a mean-field microkinetic model on rev-vdW-DF2 (worse than guessing on published processes) predicts that thermal ALD of W on W(110) from WOF4, then CH3CH2OH (doses: 10 Pa for 2 s then 100 Pa for 10 s, with 5 s purges) (remark: this model missed its lab check; saturation is unsure, as dense layers rebuild the surface; no growth of W, with solid C favoured; that may be false, as this functional puts deposition too far uphill) has a net W GPC at 100 °C of 0.00 atoms/nm², a net W GPC at 200 °C of 0.00 atoms/nm² and a net W GPC at 300 °C of 0.00 atoms/nm².